r2SCAN run on ordered Ba0.5Sr0.5La2ZnO5 (I422, No. 97) finished: volume = 15.1 Å³/atom
PBEsol run on HfTi2Zn3 (P-3m1, No. 164) finished: lowest optical phonon at the zone centre (negative if imaginary) = 100.1 cm⁻¹
r2SCAN run on MgGa2TiO6 (R3), on the lattice of MgAl2TiO6 (remark: without LO-TO splitting) finished: highest zone-center phonon = 766 cm-1
HSE06 run on ordered In0.25Al0.75As0.25Sb0.75 (R3m, No. 160), same cell size and shape as GaAl3AsSb3 finished: calculated band gap = 0.49 eV
HSE06 run on Hf3ZrO (Pm-3m, No. 221) finished: density of states within about 0.2 eV of the Fermi level = 0.513 states/eV per atom, shear modulus (Hill average) = 85.03 GPa, Young's modulus (Hill average) = 211.8 GPa, elastic constant C11 = 214.8 GPa, elastic constant C12 = 100.5 GPa, elastic constant C44 = 111.0 GPa
MEAM (force field) run on Mn4Fe3Ni (Fmm2) finished: bulk modulus = 152 GPa
PBEsol run on In5GaAs2Sb4 (C2) finished: formation energy = -0.11 eV/atom
AM05 run on CdSiPBi (I212121, No. 24) finished: formation energy = 0.10 eV/atom
PBEsol run on Ti2Mo2Pt (I4/mmm, No. 139) finished: volume = 15.3 Å³/atom
r2SCAN run on MgCdZnO3 (P3m1), at 10 GPa finished: volume = 12.4 Å³/atom
r2SCAN run on CrNi2 (P63/mmc, No. 194) (remark: doubtful) finished: lowest optical phonon at the zone centre (negative if imaginary) = 76.79 cm⁻¹
PET-OMat-S (machine-learned potential) run on Rb2MgThSe4 (P2/m, No. 10) (remark: without LO-TO splitting) finished: highest zone-center phonon = 213 cm-1